Simulation summary

When the (100) face of Cu9Zn2Si2 (I-43m) is calculated with DFT-r2SCAN, the vacuum work function is 4.50 eV. When GeAs3 (R-3m) is calculated with DFT-r2SCAN, the volume is 22.0 Å3/atom. When ScBeSi (P-6m2) is calculated with DFT-PBEsol, the bulk resistivity at room temperature is 12.6 micro-ohm cm. We ran DFT-r2SCAN on the (331) surface of Cu3Ge (Fm-3m) and found that its γ_surf is 1.08 J/m^2. We ran r2SCANh on NaCdBSe3 (P-1) and found that its static dielectric constant is 9.0. We ran HSE06, with r2SCAN's spin-orbit correction and a shift set by hand on SrLaGaSnO6 (P21) (wavelength: 248, thickness: 2000, diameter: 50, bias: 3, gap: HSE06, bands: semilocal, shift: 0.2) (remark: with an input set by hand) and found that its calculated photodiode band gap is 4.59 eV. When the (130) face of CsDyCdTe3 (Cmcm) is calculated with r2SCAN+rVV10, the γ_surf is 0.39 J/m^2. When calcium subnitride (Pbcn) is calculated with r2SCAN+rVV10, the formation energy is -0.75 eV per atom. When NaBiTeSe (R3m) (temperature: 300) is calculated with Boltzmann equation in r2SCAN+rVV10, the directionally averaged lattice thermal conductivity κ_L at room temperature from the r2SCAN phonon BTE is 1.32 W m-1 K-1, the lattice contribution to the thermal conductivity along the least conducting axis at room temperature, calculated by solving the BTE with the r²SCAN functional is 0.85 W m-1 K-1, the κ_L anisotropy (max/min) at room temperature from the r²SCAN phonon BTE is 1.82, the average phonon broadening relative to mode frequency at room temperature from the BTE with the r2SCAN functional is 4.95 % and the wave-like tunneling fraction of the lattice thermal conductivity at room temperature from the Boltzmann transport equation with r2SCAN is 11.99 %. When NiZnAl4 (P4/mmm) (spin-orbit: if heavy) is calculated with phonons alone in r2SCAN, at 300 K, the resistivity due to phonon scattering at room temperature, calculated with the r2SCAN functional and any correction for spin-orbit interaction is 5.65 micro-ohm cm and the r2SCAN electron mean free path at room temperature, including any spin-orbit correction is 19.8 nm. When SrSc4O6 (C2/m) is calculated with DFT-r2SCAN, the total magnetic moment per atom is 0.00 Bohr magnetons per atom. We ran r2SCAN+rVV10 on Mg2TeS (I-42d) and found that its total magnetic moment per atom is 0.00 Bohr magnetons per atom. We ran DFT-r2SCAN on TiO(SeO3) (C2/c) and found that its electronic contribution to the dielectric constant is 4.87. We ran DFT-r2SCAN on La3Th4N7 (R3) and found that its calculated E_g is 0.00 eV. We ran DFT-r2SCAN on BaGeO2 (Cmcm) (gap: HSE06, wavelength: 589, thickness: 500) and found that its calculated E_P at the smallest direct gap is 3.73 eV. We ran DFT-r2SCAN on the (001) face of CaLaRu (P4/mmm) and found that its γ_surf is 0.62 J/m^2.